DFT results

r2SCAN meta-GGA run on hafnon (HfSiO₄), migration of the C_{O}–V_{O} pair, path: the lowest for long-range travel along one line, charge -2 (remark: a rival form or path lies close; not checked against measurements) finished: activation energy for migration under hydrostatic strain, volume change -1.5% = 3.935 eV, activation energy for migration under hydrostatic strain, volume change +1.5% = 3.622 eV, migration energy at -2% biaxial strain in the (001) plane = 3.792 eV, migration energy at +2% biaxial strain in the (001) plane = 3.656 eV, migration energy at -1% strain under uniaxial stress along [100], most favorable orientation = 3.790 eV, migration energy at +1% strain under uniaxial stress along [100], most favorable orientation = 3.762 eV